NbP2O7 (Pa-3, cubic) was studied in DFT (PBE) (remark: doubtful), where its electronic density of states near the Fermi level (within about 0.4 eV) equals 0.429 states/eV per atom. A free-standing 2D crystal of Hf2Sn2Te3SSe4 was studied in DFT (PBE), where its electronic density of states near the Fermi level (within about 0.4 eV) equals 0.290 states/eV per atom and its enthalpy of mixing from the two-dimensional end members HfSnS2Se2 and HfSnTe2Se2 of the same structure type equals 1.731 meV/atom. In substituting for Si (next to 1 Co and 3 Ni) in Co2NiSi6 (P-3m1) (4.17% In) was studied in DFT (PBEsol), where its electronic density of states near the Fermi level (within about 0.4 eV) equals 0.268 states/eV per atom. Sc substituting for Mo (site 2 of 2) in Mo3VS8 (Imm2) (1 in 6) was studied in r²SCAN+D3(BJ)-ATM, where its electronic density of states near the Fermi level (within about 0.4 eV) equals 0.253 states/eV per atom, its spin polarization near EF equals 20.38 %, its total magnetization of the cell equals 1.186 Bohr magnetons and its maximum local spin moment equals 0.367 Bohr magnetons. A neutral Si vacancy (site 3 of 4) in W3MoSi8 (P2/m, monoclinic) (24-atom cell) was studied in DFT (PBEsol), where its electronic density of states near the Fermi level (within about 0.4 eV) equals 0.364 states/eV per atom. MoWCr2Si8 (P-1) was studied in DFT (PBEsol), where its electronic density of states near the Fermi level (within about 0.4 eV) equals 0.168 states/eV per atom and its ΔE_mix vs. C2/m WCrSi4 and C2/m MoCrSi4 equals -0.288 meV/atom. A Zn-for-Rh substitution in IrRhAl4 (I4/mmm, tetragonal) (1 in 4) was studied in DFT (PBE), where its electronic density of states near the Fermi level (within about 0.4 eV) equals 0.320 states/eV per atom. A neutral As vacancy in pyrite-type PdAs2 (24-atom cell) was studied in DFT (PBE), where its electronic density of states near the Fermi level (within about 0.4 eV) equals 0.289 states/eV per atom. Within DFT-LDA, Si3GeSn2 (P3m1, trigonal) (remark: doubtful) is found to have an electronic density of states near the Fermi level (within about 0.4 eV) of 0.230 states/eV per atom. ZrTi3Si4 (Pm, monoclinic) was studied in optB88-vdW, where its electronic density of states near the Fermi level (within about 0.4 eV) equals 0.416 states/eV per atom. A neutral S-on-Ti antisite defect in 1T-TiS2 (27-atom cell) was studied in DFT-LDA (remark: doubtful: the average over energy may be far from the value at the Fermi level itself, and can even change the other way), where its electronic density of states near the Fermi level (within about 0.4 eV) equals 0.192 states/eV per atom. HfZrNb2O8 (I-42m, tetragonal) was studied in DFT (PBE) (remark: doubtful), where its electronic density of states near the Fermi level (within about 0.4 eV) equals 0.508 states/eV per atom. W2MoCrN4 (P-3m1, trigonal) was studied in DFT-LDA (remark: doubtful), where its electronic density of states near the Fermi level (within about 0.4 eV) equals 0.488 states/eV per atom. Within optB86b-vdW, C54 TiSi2 (Fddd, orthorhombic) is found to have an electronic density of states near the Fermi level (within about 0.4 eV) of 0.360 states/eV per atom. NbMoS2Se2 (P-6m2, hexagonal) was studied in r²SCAN+rVV10, where its electronic density of states near the Fermi level (within about 0.4 eV) equals 0.467 states/eV per atom. Within DFT-LDA, Na substituting for Sr in Sr2TiRuO6 (P4/mmm) (1 in 8) is found to have an electronic density of states near the Fermi level (within about 0.4 eV) of 0.350 states/eV per atom. W substituting for Mo in ZrMoN2 (P-6m2) (25% W) was studied in r2SCAN meta-GGA, where its electronic density of states near the Fermi level (within about 0.4 eV) equals 0.385 states/eV per atom. Within optB88-vdW, a Fe-for-Ni substitution in NiAl (P4/mmm, tetragonal) (under -1% of biaxial strain in the (001) plane, 6.25% Fe) is found to have an electronic density of states near the Fermi level (within about 0.4 eV) of 0.459 states/eV per atom. NbSe2 (P6_3/mmc, hexagonal) was studied in PBE+D3(BJ), where its electronic density of states near the Fermi level (within about 0.4 eV) equals 0.593 states/eV per atom. A Ge-for-Si substitution (next to 2 Co and 2 Ni) in CoNi2Si6 (Immm, orthorhombic) (8.33% Ge) was studied in DFT (PBE), where its electronic density of states near the Fermi level (within about 0.4 eV) equals 0.210 states/eV per atom. Li9Ge4 (P63/mmc) was studied in PW91, where its electronic density of states near the Fermi level (within about 0.4 eV) equals 0.206 states/eV per atom. A neutral O interstitial in Hf2Zr2C3N (R-3m) (32-atom cell) was studied in DFT (PBEsol), where its electronic density of states near the Fermi level (within about 0.4 eV) equals 0.188 states/eV per atom. AgCdSb (F-43m, cubic) was studied in DFT (PBE), where its electronic density of states near the Fermi level (within about 0.4 eV) equals 0.335 states/eV per atom. Mo6SbS8 (R-3, rhombohedral) was studied in rev-vdW-DF2 (remark: doubtful), where its electronic density of states near the Fermi level (within about 0.4 eV) equals 0.411 states/eV per atom.